clean TiN(100) surface, surface Ti atom (bonded to 5 N, and to N of the adsorbate; 0.2 Å above the adsorbate-free surface's top heavy atom) beside the adsorbed product of the step Zr(NEtMe)4 → Zr(NEtMe)3* + NEtMe*, 0.86 nm⁻² coverage / r2SCAN ΔSCF on r2SCAN+rVV10 geometries (remark: its lab check passed, but had no case like this; the product may have lower forms) / Ti 2p3/2 relative binding energy (substrate line set to zero): 0.52 eV / Ti 2p3/2 CLS in the initial-state approximation, relative to the substrate peak: 0.50 eV / Ti 2p3/2 final-state shift vs. the substrate line: 0.02 eV
anatase TiO2(001) hydroxylated to 4.7 terminal OH groups/nm², surface Ti atom (bonded to 6 O; 1.6 Å below the adsorbate-free surface's top heavy atom) beside intact adsorbed HfCl4, 0.78 nm⁻² coverage / PBEsol ΔSCF on r2SCAN+rVV10 geometries (remark: its lab check passed, but had no case like this; the real surface's full reconstruction is left out; less sure, as electrons probably drifted into a level that the hole pulls down; less sure for a transition metal in a compound) / Ti 2p3/2 relative binding energy (substrate line set to zero): 0.16 eV